Within r2SCAN+rVV10, MeOH adsorbed on fluorinated hexagonal La2O3(0001), with 15.0 F per nm² (coverage 0.83 per nm², intact) (remark: one of several forms of this termination; the surface is metastable, as it has a lower form; a bond of the surface opens) is found to have a surface deformation energy of 0.80 eV, an E_def(adsorbate) of 0.04 eV, an interaction energy of the strained adsorbate and surface in the distortion/interaction analysis of -1.74 eV, a non-local dispersion part of the adsorption energy of -0.17 eV, a change in zero-point energy upon adsorption of 0.08 eV and a highest harmonic ν̃ of the adsorbate of 3330 cm⁻¹.
Within r2SCAN+rVV10, ClF₃ on clean InP(110) (coverage 0.68 per nm², intact) (remark: at best metastable, as a reacted form is lower in r2SCAN+rVV10) is found to have a d_min(F_ads-In_surf) of 2.23 angstrom and a largest change in Cl-F bond length on adsorption of 0.254 angstrom.
Within PBEsol ΔSCF on HSE06 geometries, an In atom (bonded to 4 O at 2.02 to 2.15 Å; 2.9 Å from the defect's centre; 2.5 Å into the amorphous InGa3Zn2O8 from the interface) at an O vacancy with added N (charge +4; spin moment 1 μB; at the interface) in a stack of all-amorphous HfO₂-on-InGa₃Zn₂O₈ stack (remark: atoms' shifts narrowly missed their lab check; one small model of the interface; includes a wider rearrangement of the stack; atoms move off their sites) is found to have an In 3d initial-state shift with respect to the average binding energy in the interior of the amorphous InGa₃Zn₂O₈ without the defect of 0.73 eV and a final-state contribution to the In 3d core-level shift relative to the mean line inside defect-free amorphous InGa₃Zn₂O₈ of -0.08 eV.
inward diffusion of S at the Nb(110) surface (1.6 S atoms/nm², from its most stable site up to 2.15 Å deep to that 2.15 to 4.3 Å deep) was studied in BEEF-vdW + harmonic transition-state theory on rescaled rev-vdW-DF2 geometries and vibrations (remark: not checked against measurements; a host atom moved far off its site), where its log₁₀[k(200 °C)/s⁻¹] equals -6.9, its log₁₀[k(300 °C)/s⁻¹] equals -3.5 and its log₁₀[k(400 °C)/s⁻¹] equals -1.1.
An O atom (neighbours Ga at 1.82 Å (which has 4 O), Ga at 1.86 Å (4 O), Zn at 1.93 Å (3 O); 2.8 Å from the defect) at an O vacancy holding one H (charge +1; as H on metal; the missing O was bonded to 2 Ga and 1 Zn; nearest metals Ga at 1.8 Å, Zn at 2.0 Å, Ga at 3.1 Å, Ga at 3.5 Å and Zn at 3.6 Å) in amorphous Ga-Zn oxide (Ga:Zn = 1:1) was studied in HSE06 ΔSCF on r2SCAN geometries (remark: not checked against measurements; a learned potential made the glass; without the cell's charged background, about 0.2 eV higher per unit of positive charge), where its ΔBE(O 1s) relative to the O mean in the defect-free film equals 0.45 eV.
a Ga vacancy near the interface of SiO₂ on the polar faces of Al₀.₂₅Ga₀.₇₅N (1.2 Å into the Al0.25Ga0.75N from interface 2, the N face, (000-1), of Al0.25Ga0.75N against SiO2, at a site bonded to 4 N) was studied in hybrid DFT (HSE06) (remark: one site in one model; the defect moves or rebonds away from this site; includes a wider rearrangement of the stack; not converged with the cell's size; this method missed its lab check), where its ε(+4/+3) − E_VBM, Al₀.₂₅Ga₀.₇₅N equals 0.25 eV, its depth of the (+4/+3) level below the Al₀.₂₅Ga₀.₇₅N conduction band minimum equals 3.47 eV, its E(+4/+3) − E_V, with E_V of amorphous SiO₂ equals 1.13 eV, its depth of the (+4/+3) defect level below the conduction band edge of amorphous SiO₂ equals 6.34 eV, its ε(+3/+2) − E_VBM, Al₀.₂₅Ga₀.₇₅N equals 1.03 eV and its depth of the (+3/+2) level below the Al₀.₂₅Ga₀.₇₅N conduction band minimum equals 2.69 eV.
Within HSE06 on r2SCAN geometries, an O atom (bonded to 4 In; 3.65 Å from the defect) at an O vacancy (charge 0; the missing O was bonded to 4 In; nearest metals In at 1.7 Å, In at 2.2 Å, In at 2.3 Å, In at 2.6 Å and In at 3.8 Å) in glassy In₂O₃ (remark: such values missed their lab check; a learned potential made the glass; it may ionize in a larger cell; includes a lasting rearrangement of the glass) is found to have a ¹⁷O quadrupolar coupling constant C_Q of 2.89 MHz.
SiC [F-43m] (in hydrostatic tension) was studied in DFT (PBEsol), where its hydrostatic stress σ_h (tension positive) at 0.8% average linear strain equals 5.07 GPa, its hydrostatic stress σ_h (tension positive) at 2% average linear strain equals 11.7 GPa, its hydrostatic stress σ_h (tension positive) at 4% average linear strain equals 20.6 GPa, its hydrostatic stress σ_h (tension positive) at 6% average linear strain equals 27.3 GPa, its hydrostatic stress σ_h (tension positive) at 8% average linear strain equals 32.1 GPa and its hydrostatic stress σ_h (tension positive) at 10% average linear strain equals 35.4 GPa.